compound	symmetry	case	functional	remark	result	experiment
zinc-blende GaN	F-43m	substitutional Mn on the Ga site, 1 in every 16 substituted	LDA	doubtful	computed widest band gap in the vicinity of the Fermi level 0.925 eV	undoped GaN (zincblende, F-43m): band gap 3.28 eV
In6Al3GaP4As6	Pm	-	MACE-MPA-0 (machine-learned potential)	-	atomic volume 26 A^3/atom	-